Relaxed structures from a DFT study of these cases:
- the reaction Al(CF3COO)2* + F* + CF3COOH(g) → Al(CF3COO)3* + HF(g) at a top Al atom (originally bonded to 5 F) on α-AlF3(01-12) at its fivefold site
- the reaction Al(CF3COO)3* → Al vacancy + Al(CF3COO)3(g) at a top Al atom (originally bonded to 5 F) on α-AlF3(01-12) at its fivefold site
- the reaction Al* + 3 F* → Al vacancy + AlF3(g) at a top Al atom (originally bonded to 5 F) on α-AlF3(01-12) at its fivefold site
- the reaction Al* + 3 F* + 3 CF3COOH(g) → Al vacancy + Al(CF3COO)3(g) + 3 HF(g) at a top Al atom (originally bonded to 5 F) on α-AlF3(01-12) at its fivefold site
- the vacancy left by removing a top Al atom (originally bonded to 5 F) and 3 F on α-AlF3(01-12) at its fivefold site
- the etch reaction AlF3(s) + 3 CF3COOH(g) → Al(CF3COO)3(g) + 3 HF(g) of bulk AlF3 (R-3c)
- a top Al atom (originally bonded to 5 F) carrying 2 CF3COO (the surface has 2 F fewer) on α-AlF3(01-12) at its fivefold site
- a top Al atom (originally bonded to 5 F) carrying 3 CF3COO (the surface has 3 F fewer) on α-AlF3(01-12) at its fivefold site

They can include metastable forms and reference structures, such as a clean host or a free molecule. Learned potentials proposed many of the starting structures, and made any amorphous part.

A slab (Al48C6F150O6), relaxed in r2SCAN+rVV10 with the first 56 atoms held:
210
Lattice="13.872 0 0 0.5614 13.8607 0 0 0 30" pbc="T T F"
F 6.68 0.451 6
F 13.616 0.451 6.001
F 3.353 3.916 6
F 10.285 3.914 6.001
F 6.958 7.379 6.001
F 13.898 7.383 6
F 3.633 10.847 6
F 10.57 10.849 6
F 1.965 0.369 7.363
F 8.901 0.369 7.363
F 3.991 1.794 7.396
F 10.927 1.794 7.397
F 5.574 3.834 7.363
F 12.509 3.834 7.362
F 0.663 5.26 7.395
F 7.6 5.259 7.396
F 2.246 7.3 7.363
F 9.181 7.299 7.362
F 4.272 8.725 7.396
F 11.207 8.725 7.395
F 5.854 10.765 7.363
F 12.791 10.765 7.363
F 0.944 12.19 7.396
F 7.88 12.19 7.396
Al 0.153 0.141 7.579
Al 7.089 0.141 7.579
Al 3.762 3.606 7.579
Al 10.697 3.606 7.58
Al 0.434 7.072 7.579
Al 7.37 7.071 7.579
Al 4.042 10.536 7.579
Al 10.978 10.537 7.579
Al 3.605 0.18 7.966
Al 10.541 0.18 7.967
Al 0.277 3.646 7.966
Al 7.214 3.645 7.967
Al 3.886 7.111 7.966
Al 10.822 7.111 7.965
Al 0.559 10.576 7.966
Al 7.494 10.576 7.966
F 6.93 1.913 8.076
F 13.866 1.913 8.076
F 2.002 3.298 8.083
F 8.938 3.297 8.086
F 3.603 5.378 8.076
F 10.539 5.378 8.075
F 5.611 6.763 8.085
F 12.546 6.763 8.082
F 7.211 8.843 8.075
F 14.147 8.843 8.077
F 2.283 10.227 8.084
F 9.219 10.228 8.083
F 3.883 12.308 8.076
F 10.819 12.308 8.077
F 5.891 13.693 8.084
F 12.827 13.693 8.084
F 4.117 3.348 9.429
F 0.803 6.82 9.449
F 7.75 6.809 9.421
F 4.422 10.263 9.419
F 11.358 10.298 9.442
F 1.085 13.722 9.42
F 8.042 13.714 9.408
F 11.072 3.366 9.452
F 3.283 0.6 9.608
F 10.226 0.57 9.617
F 6.883 4.084 9.598
F 13.845 4.077 9.611
F 3.58 7.519 9.622
F 10.524 7.56 9.615
F 7.181 10.99 9.617
F 14.117 10.986 9.624
F 5.468 0.585 10.847
F 9.044 4.082 10.809
F 11.25 5.515 10.843
F 12.389 0.586 10.922
F 0.687 2 10.86
F 7.625 1.999 10.862
F 2.124 4.049 10.871
F 4.287 5.47 10.941
F 5.743 7.529 10.882
F 12.687 7.545 10.935
F 0.95 8.944 10.946
F 7.877 8.941 10.899
F 2.406 10.994 10.876
F 9.347 10.993 10.899
F 4.561 12.4 10.856
F 11.495 12.429 10.986
Al 0.281 0.276 11.126
Al 7.216 0.267 11.108
Al 7.493 7.192 11.136
Al 4.158 10.668 11.13
Al 3.875 3.725 11.17
Al 10.804 3.79 11.241
Al 0.557 7.193 11.183
Al 11.098 10.671 11.163
Al 3.755 0.267 11.323
Al 0.413 3.731 11.335
Al 7.375 3.741 11.312
Al 7.628 10.668 11.347
Al 10.66 0.322 11.356
Al 4.031 7.207 11.357
Al 10.963 7.194 11.356
Al 0.696 10.677 11.361
F 5.61 3.343 11.518
F 3.487 2.009 11.608
F 10.396 2.045 11.572
F 12.57 3.392 11.616
F 7.101 5.502 11.608
F 14.059 5.487 11.644
F 2.283 6.883 11.626
F 9.204 6.896 11.61
F 3.771 8.98 11.606
F 10.716 8.973 11.629
F 5.873 10.353 11.621
F 12.816 10.364 11.638
F 7.378 12.429 11.601
F 14.324 12.445 11.627
F 2.56 13.791 11.6
F 9.482 13.796 11.618
F 6.939 0.712 12.85
F 13.853 0.77 12.87
F 3.486 4.132 12.901
F 10.502 4.217 12.85
F 14.14 7.613 12.943
F 7.177 7.65 12.895
F 10.777 11.112 12.921
F 3.836 11.156 12.868
F 4.778 13.822 13.026
F 0.861 3.402 13.077
F 7.799 3.478 13.054
F 4.437 7.014 13.079
F 11.318 6.958 13.099
F 8.018 10.388 13.075
F 1.09 10.456 13.095
F 10.936 0.205 13.164
F 5.695 4.426 13.669
F 2.179 0.603 14.225
F 4.396 2.144 14.261
F 8.163 12.538 14.312
F 0.978 5.551 14.423
F 2.391 7.609 14.386
F 4.511 9.128 14.444
F 5.993 11.048 14.407
F 12.924 11.023 14.426
Al 0.447 0.439 14.487
Al 7.256 0.384 14.506
Al 4.193 3.926 14.548
Al 7.539 7.368 14.55
F 9.287 7.416 14.48
Al 4.24 10.859 14.517
F 1.174 12.571 14.506
F 7.653 5.604 14.608
Al 0.674 7.32 14.62
F 11.404 9.05 14.58
Al 11.192 10.804 14.565
Al 7.051 3.872 14.686
F 12.887 3.871 14.733
Al 3.911 0.445 14.813
F 8.971 0.635 14.875
F 6.957 2.064 14.903
F 10.878 2.337 14.871
Al 0.805 3.78 14.856
Al 11.062 7.153 14.912
Al 4.123 7.379 14.906
Al 0.81 10.785 14.929
Al 7.759 10.823 14.885
F 12.626 0.298 15.034
Al 10.798 0.499 14.957
F 5.674 0.02 15.135
F 2.546 3.522 15.13
F 10.852 5.314 15.126
F 3.854 5.598 15.056
F 12.879 6.956 15.086
F 0.481 9.01 15.104
F 7.513 9.024 15.145
F 2.615 10.537 15.126
F 4.124 12.501 15.118
F 11.133 12.522 15.141
F 5.918 7.151 15.172
F 9.559 10.579 15.153
F 0.528 2.006 15.267
F 5.557 3.852 15.825
O 8.407 3.694 15.868
Al 11.507 3.791 15.877
F 3.53 0.922 16.365
F 10.77 7.481 16.528
F 3.806 7.764 16.502
F 0.49 11.18 16.52
F 7.461 11.305 16.454
O 0.714 4.328 16.631
F 1.083 7.037 16.651
O 10.848 0.635 16.81
C 8.94 4.026 16.942
O 12.216 2.411 17.041
O 12.48 4.98 17.049
C 13.709 5.089 17.105
O 10.154 3.905 17.179
C 11.67 1.361 17.432
F 7.374 5.666 17.531
C 0.411 6.379 17.731
C 8.035 4.613 18.048
F 13.386 7.212 18.176
F 7.14 3.7 18.426
F 1.339 6.152 18.626
F 13.413 13.623 18.666
C 12.068 0.833 18.83
F 8.727 5.012 19.098
F 10.981 0.474 19.513
F 12.731 1.75 19.525

A slab (Al48C6F150O6), relaxed in r2SCAN+rVV10 with the first 56 atoms held:
210
Lattice="13.872 0 0 0.5614 13.8607 0 0 0 30" pbc="T T F"
F 6.68 0.451 6
F 13.616 0.451 6.001
F 3.353 3.916 6
F 10.285 3.914 6.001
F 6.958 7.379 6.001
F 13.898 7.383 6
F 3.633 10.847 6
F 10.57 10.849 6
F 1.965 0.369 7.363
F 8.901 0.369 7.363
F 3.991 1.794 7.396
F 10.927 1.794 7.397
F 5.574 3.834 7.363
F 12.509 3.834 7.362
F 0.663 5.26 7.395
F 7.6 5.259 7.396
F 2.246 7.3 7.363
F 9.181 7.299 7.362
F 4.272 8.725 7.396
F 11.207 8.725 7.395
F 5.854 10.765 7.363
F 12.791 10.765 7.363
F 0.944 12.19 7.396
F 7.88 12.19 7.396
Al 0.153 0.141 7.579
Al 7.089 0.141 7.579
Al 3.762 3.606 7.579
Al 10.697 3.606 7.58
Al 0.434 7.072 7.579
Al 7.37 7.071 7.579
Al 4.042 10.536 7.579
Al 10.978 10.537 7.579
Al 3.605 0.18 7.966
Al 10.541 0.18 7.967
Al 0.277 3.646 7.966
Al 7.214 3.645 7.967
Al 3.886 7.111 7.966
Al 10.822 7.111 7.965
Al 0.559 10.576 7.966
Al 7.494 10.576 7.966
F 6.93 1.913 8.076
F 13.866 1.913 8.076
F 2.002 3.298 8.083
F 8.938 3.297 8.086
F 3.603 5.378 8.076
F 10.539 5.378 8.075
F 5.611 6.763 8.085
F 12.546 6.763 8.082
F 7.211 8.843 8.075
F 14.147 8.843 8.077
F 2.283 10.227 8.084
F 9.219 10.228 8.083
F 3.883 12.308 8.076
F 10.819 12.308 8.077
F 5.891 13.693 8.084
F 12.827 13.693 8.084
F 4.109 3.337 9.441
F 11.073 3.353 9.443
F 0.826 6.815 9.436
F 4.421 10.272 9.429
F 11.367 10.274 9.412
F 1.103 13.743 9.431
F 8.022 13.701 9.412
F 7.724 6.819 9.465
F 3.3 0.604 9.623
F 10.214 0.6 9.606
F 6.806 4.101 9.573
F 13.881 4.074 9.621
F 3.611 7.53 9.627
F 10.512 7.574 9.598
F 7.178 10.978 9.622
F 14.126 11.001 9.618
F 9.024 4.043 10.713
F 7.578 1.986 10.783
F 11.25 5.512 10.818
F 11.489 12.417 10.841
F 5.46 0.585 10.897
F 12.401 0.597 10.882
F 0.674 2.022 10.913
F 4.28 5.468 10.902
F 12.709 7.57 10.862
F 0.968 8.956 10.917
F 2.419 11.002 10.883
F 9.34 10.996 10.868
F 4.555 12.412 10.9
F 2.128 4.049 11.018
F 5.757 7.51 10.967
F 7.876 8.931 10.951
Al 0.273 0.287 11.144
Al 7.216 0.259 11.118
Al 4.165 10.666 11.145
Al 11.098 10.682 11.121
Al 3.894 3.735 11.161
Al 7.366 3.729 11.218
Al 10.773 3.781 11.227
Al 0.564 7.212 11.166
Al 7.515 7.184 11.234
Al 10.678 0.292 11.328
Al 10.984 7.209 11.308
Al 3.746 0.277 11.357
Al 0.366 3.751 11.367
Al 4.038 7.205 11.37
Al 0.701 10.685 11.351
Al 7.636 10.662 11.358
F 3.512 2.038 11.649
F 10.407 2.017 11.599
F 5.622 3.395 11.596
F 12.52 3.422 11.606
F 7.124 5.454 11.631
F 14.039 5.514 11.634
F 2.289 6.877 11.611
F 9.243 6.874 11.6
F 3.78 8.972 11.632
F 10.716 8.994 11.588
F 5.876 10.359 11.627
F 12.82 10.376 11.62
F 7.379 12.435 11.619
F 14.331 12.451 11.622
F 2.557 13.829 11.635
F 9.481 13.806 11.612
F 10.352 4.254 12.801
F 6.936 0.765 12.877
F 13.84 0.752 12.904
F 7.768 3.299 12.917
F 3.718 4.203 12.938
F 0.322 7.644 12.931
F 3.859 11.14 12.891
F 10.783 11.187 12.855
F 11.459 7.042 12.998
F 7.248 7.558 12.999
F 11.628 13.763 13.034
F 4.156 0.017 13.093
F 0.659 3.451 13.136
F 4.405 6.918 13.1
F 1.114 10.441 13.071
F 8.031 10.403 13.075
F 9.388 7.672 14.249
F 7.86 5.468 14.309
F 8.14 12.52 14.348
F 2.146 0.676 14.429
F 11.194 2.014 14.399
F 4.312 2.154 14.448
F 4.548 9.071 14.436
F 11.554 9.166 14.355
F 6.014 11.03 14.448
F 12.973 11.124 14.389
F 1.293 12.56 14.417
Al 0.403 0.42 14.534
Al 7.329 0.376 14.508
F 0.83 5.561 14.457
F 2.432 7.497 14.467
Al 4.279 10.809 14.531
Al 11.229 10.88 14.489
F 9.062 0.572 14.573
Al 7.679 3.758 14.573
Al 4.018 3.869 14.595
Al 0.689 7.349 14.623
Al 7.714 7.277 14.745
Al 10.892 0.415 14.804
F 5.866 4.033 14.766
Al 11.106 7.443 14.758
Al 3.899 0.392 14.916
Al 0.463 3.821 14.909
F 12.55 4.018 14.902
F 10.758 5.695 14.916
Al 4.217 7.323 14.927
Al 0.855 10.824 14.893
Al 7.795 10.764 14.902
F 12.673 0.047 15.149
F 5.718 0.129 15.132
F 7.271 2.081 15.136
F 2.331 3.571 15.08
F 5.981 6.979 15.1
F 12.882 7.099 15.082
F 0.549 9.05 15.092
F 7.478 9.013 15.139
F 2.656 10.506 15.125
F 9.617 10.525 15.087
F 4.16 12.468 15.145
F 3.915 5.49 15.205
F 11.112 12.503 15.166
F 0.291 2.039 15.257
F 9.252 3.6 15.3
Al 10.953 4.334 15.98
O 8.242 6.784 16.447
F 10.822 7.828 16.383
F 3.622 0.834 16.502
F 3.93 7.717 16.524
F 0.548 11.248 16.48
F 7.552 11.276 16.473
O 10.623 0.712 16.647
O 0.445 4.364 16.687
F 1.073 7.034 16.674
O 11.083 2.88 17.047
O 12.269 5.229 17.093
C 13.502 5.215 17.135
O 9.724 5.235 17.157
C 9.068 6.293 17.255
C 10.766 1.714 17.368
C 0.32 6.46 17.744
F 13.37 7.38 18.161
F 8.839 8.287 18.542
C 9.159 7.005 18.625
F 1.205 6.158 18.664
C 10.507 1.525 18.884
F 10.353 0.251 19.205
F 9.389 2.193 19.204
F 10.375 6.887 19.152
F 8.283 6.399 19.454
F 11.52 2.034 19.588
